{"formula": "ZrNbSn2S8", "sg": "Pm", "xc": "r2SCAN", "electronic DOS in a window of about ±0.4 eV centered on the Fermi energy [states/eV per atom]": 0.210}
{"formula": "BaInAs", "sg": "Pnma", "xc": "LDA", "electronic DOS in a window of about ±0.4 eV centered on the Fermi energy [states/eV per atom]": 0.241}
{"formula": "A15 Ta3Au", "case": "Pt atom occupying an Au lattice site (Pt(Au)), sublattice concentration 1/8", "xc": "HSE06", "electronic DOS in a window of about ±0.4 eV centered on the Fermi energy [states/eV per atom]": 0.856}
{"formula": "Nb3Ni", "sg": "Pm-3n", "case": "neutral Ni vacancy (V(Ni)), periodic cell with 32 atoms", "xc": "HSE06", "electronic DOS in a window of about ±0.4 eV centered on the Fermi energy [states/eV per atom]": 0.830}
{"formula": "SnSi6C", "sg": "P3m1", "case": "neutral C-on-Si antisite (C(Si)) (site 2 of 6), periodic cell with 32 atoms", "xc": "LAK", "remark": "doubtful: the k-mesh, or the interpolation on it, may be too coarse", "electronic DOS in a window of about ±0.4 eV centered on the Fermi energy [states/eV per atom]": 0.132}
{"formula": "Ti2Sn", "sg": "P6_3/mmc", "case": "Lu atom occupying a Sn lattice site (Lu(Sn)), sublattice concentration 1/12", "xc": "BEEF-vdW", "electronic DOS in a window of about ±0.4 eV centered on the Fermi energy [states/eV per atom]": 1.017}
{"formula": "Ga2Al6N5P3", "sg": "Cm", "xc": "r2SCAN-L", "electronic DOS in a window of about ±0.4 eV centered on the Fermi energy [states/eV per atom]": 0.065}
{"formula": "La3SeS2", "sg": "P-3m1", "case": "neutral S vacancy (V(S)), periodic cell with 24 atoms", "xc": "PBEsol", "electronic DOS in a window of about ±0.4 eV centered on the Fermi energy [states/eV per atom]": 0.608}
{"formula": "Ta2W3Mo2", "sg": "C2/m", "xc": "HISS", "electronic DOS in a window of about ±0.4 eV centered on the Fermi energy [states/eV per atom]": 0.419}
{"formula": "Sn6GeSi5", "sg": "Pm", "case": "neutral Sn vacancy (V(Sn)) (site 2 of 6), periodic cell with 24 atoms", "xc": "PBEsol", "electronic DOS in a window of about ±0.4 eV centered on the Fermi energy [states/eV per atom]": 0.261}
{"formula": "NbRh", "sg": "P2/m", "case": "Cu atom occupying a Rh lattice site (Cu(Rh)) (site 2 of 2), sublattice concentration 1/12", "xc": "r2SCAN", "electronic DOS in a window of about ±0.4 eV centered on the Fermi energy [states/eV per atom]": 0.878}
{"formula": "V7Pd", "sg": "I4/mmm", "xc": "HSE06", "electronic DOS in a window of about ±0.4 eV centered on the Fermi energy [states/eV per atom]": 0.682}
{"formula": "Ru2CoNi2Al3", "sg": "R3m", "xc": "HSE06", "electronic DOS in a window of about ±0.4 eV centered on the Fermi energy [states/eV per atom]": 0.327, "electron spin polarization in an energy window around E_F [%]": -21.89, "largest local magnetic moment (spin contribution) [Bohr magnetons]": 2.304}
{"formula": "Hf2Ta2NbC5", "sg": "I4/mmm", "xc": "r2SCAN+SOC", "electronic DOS in a window of about ±0.4 eV centered on the Fermi energy [states/eV per atom]": 0.281}
{"formula": "Fe2Ir9Rh", "sg": "P4/mmm", "xc": "MS0", "electronic DOS in a window of about ±0.4 eV centered on the Fermi energy [states/eV per atom]": 0.986, "electron spin polarization in an energy window around E_F [%]": 16.25, "largest local magnetic moment (spin contribution) [Bohr magnetons]": 2.990}
{"formula": "Nb5WSn2", "sg": "P-4m2", "xc": "r2SCAN", "electronic DOS in a window of about ±0.4 eV centered on the Fermi energy [states/eV per atom]": 0.911}
{"formula": "Zr2TaGe2", "sg": "P4/mbm", "case": "neutral Zr vacancy (V(Zr)), periodic cell with 40 atoms", "xc": "HSE06", "electronic DOS in a window of about ±0.4 eV centered on the Fermi energy [states/eV per atom]": 0.393}
{"formula": "CaGa2Sn", "sg": "Pnma", "case": "Ge substituting for Sn, 1 in 8", "xc": "HSE06", "electronic DOS in a window of about ±0.4 eV centered on the Fermi energy [states/eV per atom]": 0.197}
{"formula": "Hf2ZrIrAu2Al3", "sg": "Amm2", "case": "neutral Hf-on-Al antisite (Hf(Al)) (site 2 of 2), periodic cell with 36 atoms", "xc": "PBEsol", "electronic DOS in a window of about ±0.4 eV centered on the Fermi energy [states/eV per atom]": 0.519}
{"formula": "Sn4SO2Se3Te2", "sg": "Pm", "xc": "rev-vdW-DF2", "electronic DOS in a window of about ±0.4 eV centered on the Fermi energy [states/eV per atom]": 0.238}
{"formula": "Ba2Pd6BAs", "sg": "C2/m", "case": "neutral Pd vacancy (V(Pd)), periodic cell with 30 atoms", "xc": "r2SCAN", "electronic DOS in a window of about ±0.4 eV centered on the Fermi energy [states/eV per atom]": 0.461}
{"formula": "W2Ru3Ir3", "sg": "P-6m2", "case": "Hf atom occupying a W lattice site (Hf(W)) (site 1 of 2), sublattice concentration 1/6", "xc": "r2SCAN+rVV10", "electronic DOS in a window of about ±0.4 eV centered on the Fermi energy [states/eV per atom]": 0.677}
{"formula": "Al3NAsSb", "sg": "Cm", "xc": "vdW-DF2", "electronic DOS in a window of about ±0.4 eV centered on the Fermi energy [states/eV per atom]": 0.197}
{"formula": "Mg5Ta3N8", "sg": "R-3m", "case": "neutral N vacancy (V(N)) (next to 3 Mg and 3 Ta), periodic cell with 32 atoms", "xc": "r2SCAN+D3(BJ)-ATM", "electronic DOS in a window of about ±0.4 eV centered on the Fermi energy [states/eV per atom]": 0.180}
{"formula": "IrBiSe", "sg": "P21/c", "xc": "r2SCAN", "electronic DOS in a window of about ±0.4 eV centered on the Fermi energy [states/eV per atom]": 0.126}
{"formula": "HfTiSe2Te2", "sg": "P-3m1", "case": "neutral Te vacancy, 54-atom cell", "xc": "r2SCAN+D3(BJ)", "electronic DOS in a window of about ±0.4 eV centered on the Fermi energy [states/eV per atom]": 0.502}
{"formula": "Sc2NbB6", "sg": "P6/mmm", "xc": "TPSS", "electronic DOS in a window of about ±0.4 eV centered on the Fermi energy [states/eV per atom]": 0.190}
{"formula": "Ti4C2AsSe", "sg": "P-6m2", "xc": "PBEsol", "electronic DOS in a window of about ±0.4 eV centered on the Fermi energy [states/eV per atom]": 0.464}
{"formula": "TiAlNb2C4", "sg": "P-1", "case": "neutral Al-on-Nb antisite, 32-atom cell", "xc": "TM", "electronic DOS in a window of about ±0.4 eV centered on the Fermi energy [states/eV per atom]": 0.205}
{"formula": "TaWSe3Te", "sg": "P3m1", "case": "neutral Te-on-W antisite (Te(W)) (next to 6 Se), periodic cell with 36 atoms", "xc": "LDA", "remark": "doubtful: the cells may differ in a second way, such as a distortion that only some of them made, so their differences needn't come from the stated change", "electronic DOS in a window of about ±0.4 eV centered on the Fermi energy [states/eV per atom]": 0.453}
{"formula": "SrMgRh2Ge2", "sg": "P4mm", "case": "Ga atom occupying a Ge lattice site (Ga(Ge)) (site 1 of 2), sublattice concentration 1/8", "xc": "HSE06", "electronic DOS in a window of about ±0.4 eV centered on the Fermi energy [states/eV per atom]": 0.305}
{"formula": "PdZn2F6", "sg": "P-31m", "case": "neutral H at an interstitial site (H(i)), periodic cell with 27 atoms", "xc": "r2SCAN", "remark": "doubtful: a missing or small moment may come from starting with too little spin, or none", "electronic DOS in a window of about ±0.4 eV centered on the Fermi energy [states/eV per atom]": 0.452}